Simulation summary

Formula	Symmetry	System	Functional	Remark	Result
Mn$_{2}$CoAl	P4mm, #99	-	DFT-r2SCAN	-	hydrostatic bulk modulus 92.3 GPa
Ce$_{3}$Pt$_{3}$Bi$_{4}$	I$\bar{4}$3d, #220	-	r2SCAN+rVV10	-	field gradient Vzz (Pt) -4.42 ×10²¹ V/m²; field gradient's asymmetry (Pt) 0.33
CdZn$_{2}$Te$_{3}$	Cc, #9	-	r2SCAN+rVV10	-	rms displacement along one axis at 0 K (Cd) 0.047 Å; rms displacement along one axis at 0 K (Zn) 0.051 Å; rms displacement along one axis at 0 K (Te) 0.040 Å
Zr$_{3}$Co$_{2}$IrGa$_{3}$	P$\bar{6}$2m, #189	-	DFT-r2SCAN	-	mean spins by Hirshfeld partitioning (Co) 0.98 μB
Ca3Co(CN)3	P63/m	at 300 K	DFT-r2SCAN	-	lattice thermal conductivity within one 100 nm grain (c) 3.1 W/(m K)
C$_{9}$H$_{7}$NO$_{4}$Zn	C2/c, #15	Cl-on-O substitution, site 8f at 0.06 0.1 0.57, in equilibrium with the phases into which the crystal would decompose	r2SCAN+rVV10 with HSE06 band edges	-	formation energy with Fermi level at valence band top (charge +1) 0.29 eV
FeB-type LaSi	-	-	DFT-r2SCAN	-	electrons per atom (filled shells, La 5d) 2.2; band centre from the Fermi level (filled shells, La 5d) -1.96 eV; electrons per atom (filled shells, La 4f) 0.1; band centre from the Fermi level (filled shells, La 4f) -1.63 eV; electrons per atom (filled shells, Si 3p) 2.8; band centre from the Fermi level (filled shells, Si 3p) -2.71 eV
SrOs2P2	I4/mmm	-	DFT-r2SCAN	-	field gradient Vzz (Os) 23.3 ×10²¹ V/m²; field gradient's asymmetry (Os) 0.00
rhombohedral LaAlO$_{3}$	R$\bar{3}$c, #167	complex formed by the O vacancy and a Sr-on-La substitution	DFT-HSE06	a level of Sr_La–v_O may be missing	binding energy (positive if they attract) (Fermi level at the valence band's top) 0.08 eV; binding energy (positive if they attract) (Fermi level at mid-gap) 0.39 eV; binding energy (positive if they attract) (Fermi level at the conduction band's bottom) -0.08 eV
Ta$_{6}$FeAs$_{2}$	P$\bar{6}$2m, #189	-	DFT-r2SCAN	The state that began with all its spins parallel has lost its moments, and lies 0.99 meV per spin above this order in r2SCAN, which is far less than parallel spins do in the model. So its spins don't follow the model, and none of these values can be relied on	Neel temperature 44 K; mean field temperature 65 K; Curie Weiss temperature -89 K
a-Co$_{71}$Sc$_{8}$B$_{21}$	-	-	DFT-r2SCAN	a learned potential made the glass; the density missed its lab check	mean coordination by solid-angle shells 11.965; mean bond length by solid-angle shells 2.453 Å
ZnMoN$_{2}$	P6$_{3}$mc, #186	-	HSE06 + spin-orbit coupling	-	undoped Seebeck coefficient (a, 300 K) -50 μV/K